Compound  System  Functional  Remark  Result
single H trapped at an O vacancy in amorphous In–Ga–O with an In:Ga cation ratio of 3:1  -  DD-PBE0  a learned potential made the glass; not checked against measurements  spread (1σ) over sites in the reaction energy per H of H$_{2}$ gas filling the vacancy, with charge 0 empty and +1 filled and the Fermi energy at the CBM 0.22 eV; spread (1σ) over sites in the reaction energy per H of H$_{2}$ gas filling the vacancy, with charge +2 empty and +1 filled and the Fermi energy at the CBM 0.49 eV
amorphous InGaZnO$_{4}$  Zn atom (neighbours O at 1.93, 1.95, 1.98 and 2.03 Å; H at 1.80 Å; nearest metal Ga at 2.74 Å; 1.8 Å from the defect) at interstitial H (charge 0; as H on metal; nearest metals Zn at 1.8 Å, Ga at 2.5 Å, Ga at 2.6 Å, Ga at 2.8 Å and Zn at 2.9 Å)  HSE06 on r²SCAN geometries  a learned potential made the glass; the structure isn't a minimum in HSE06; this form is never the stable one in HSE06  local s spin magnetization inside the PAW sphere -0.008 electrons; atomic p spin population (PAW sphere) 0.005 electrons; d spin density integrated over the atom's PAW sphere 0.057 electrons
the aqueous cleavage of the Si-O bond of Si(CH3)3-OSi(OH)3 (a cluster model of a silylated oxide or low-k film) by acetic acid  3 further explicit waters, etchant at 1 mol/L, associative path  PBE0-D3(BJ)/SMD//B3LYP-D4  this method missed its lab check  Gibbs free energy of activation ΔG‡ at 25 °C for the greatest climb from the reactants or any previously reached minimum 121.5 kJ/mol; log10 of the pseudo-first-order Eyring rate constant per bond in s⁻¹ at 25 °C and 1 mol/L etchant -8.5
polar o-phase (Pca21) Hf$_{0.5}$Zr$_{0.5}$O$_{2}$ (010) film with 6 layers of metal ions and vacuum on both sides  polar axis c, Hf and Zr in alternate planes, at -1.5% biaxial strain, bare  r²SCAN+rVV10  not checked against measurements  average bond length in cation layer 1 from the surface (averaged over both surfaces) 2.081 Å; average bond length in cation layer 2 from the surface (averaged over both surfaces) 2.126 Å; average bond length in cation layer 3 from the surface (averaged over both surfaces) 2.133 Å